With GGA-PBEsol, we obtain for SrSbAsO6 (P-31m) a static relative permittivity of 10.1.
Calculations on CaC2 (I4/mmm) with GGA-PBEsol yield a static relative permittivity of 10.0.
Calculations on NaNCO (R3m) (+1.2% biaxial strain in the (0001) plane) with GGA-PBEsol yield a static relative permittivity of 4.4.
With GGA-PBEsol, we obtain for LiMg2AlSe4 (I-4) a static relative permittivity of 7.4.
Calculations on LiNO3 (R-3c) (+1.5% uniaxial deformation along [1-100], cell otherwise fixed) with GGA-PBEsol yield a static relative permittivity of 7.4.
With GGA-PBEsol, we obtain for IrYF6 (R-3) a static relative permittivity of 5.3.
Calculations on Ga2Al4P3As3 (P3m1) with GAM yield a static relative permittivity of 11.3.
With GGA-PBEsol, we obtain for Rb2K2ZnP2 (R-3m) (remark: doubtful) a static relative permittivity of 8.8.
Calculations on La2Si2O7 (P21) with r2SCAN meta-GGA yield a static relative permittivity of 46.9.
With DFT-LDA, we obtain for CsH (Pm-3m) (+3% biaxial strain parallel to (111)) a static relative permittivity of 13.9.
With r2SCAN meta-GGA, we obtain for La2Hf2O7 (P21) a static relative permittivity of 30.0. In the lab, La2Hf2O7 (amorphous) shows a static permittivity of 18 (approximate, MBD film on Si).
With GGA-PBEsol, we obtain for NaBiS2 (R-3m) (started as R-3m) a static relative permittivity of 38.2.
Calculations on RbMgBiCl6 (P312) with GGA-PBEsol yield a static relative permittivity of 7.4.
Calculations on wurtzite AlAs (P63mc) (+2% uniaxial deformation along [0001], cell otherwise fixed) with GGA-PBEsol yield a static relative permittivity of 11.7. In the lab, unstrained AlAs (zincblende, F-43m) shows a static permittivity of 10.1 (300 K).
Calculations on LiNbOsSn (F-43m) with GGA-PBEsol yield a static relative permittivity of 44.7.
Calculations on CsKCa2Sb2 (P4mm) with GGA-PBEsol yield a static relative permittivity of 12.9.